Calculated properties

Compound  Space group  Case  Theory  Remark  Result
Sr2Bi2O5  P21/m  Zr incorporated on the Bi sublattice (site 1 of 2), 1 in 8  DFT-PBEsol  -  substitution energy -4.30 eV
Cd4Hg2SSe5  R3  neutral Hg vacancy defect (site 2 of 2), 24-atom cell  r2SCAN+D3(BJ)-ATM  doubtful: the moment doesn't fit the electron count, so bands are partly filled on this k-mesh  total spin moment per cell 1.454 μ_B; largest single-site spin moment (m_max) 0.200 μ_B
Ti2Ta2AlC3  P3m1  O incorporated on the C sublattice (site 4 of 6), 16.7% O  DFT-r2SCAN  -  cell length a 3.093 Å; unit-cell edge length c 24.04 Å; doped-site bond distance d_avg, averaged over the 6 nearest neighbours 2.359 Å; per-atom volume change ΔV/V_0 0.600 %
(11-20) SrLaAsS surface  R3m  6.5 Å film  N12-SX  -  EA 2.55 eV
(11-20) Ir2PdNi surface  R-3m  8.1 Å film  vdW-DF-cx  -  WF 4.57 eV
layered LiNbO2  -  Se incorporated on the O sublattice, 1 in 16  DFT-r2SCAN  doubtful  substitution energy 5.28 eV
ZrPdSn  Pnma  -  HSE12s  -  density of states within about 0.4 eV of the Fermi energy 0.558 states/eV per atom
(0 0 1) Ca2AgGaN surface  P21/m  7.4 Å film  DFT-HSE06  -  density of states within about 0.2 eV of the Fermi energy 0.241 states/eV per atom
MnNi3Se4  P-43m  -  optB86b-vdW  doubtful: the average over energy may be far from the value at the Fermi level itself, and can even change the other way  density of states within about 0.4 eV of the Fermi energy 0.651 states/eV per atom
Ge3AsP2  C2/m  -  MACE-MPA-0+D3(BJ) (machine-learned potential)  -  enthalpy of formation -0.01 eV per atom
LiCu3  Pm-3m  -  DFT-PBEsol  -  theoretical band gap 0.00 eV
TaO2  P21/c  -  DFT-HSE06  -  minimum interatomic distance 1.948 Å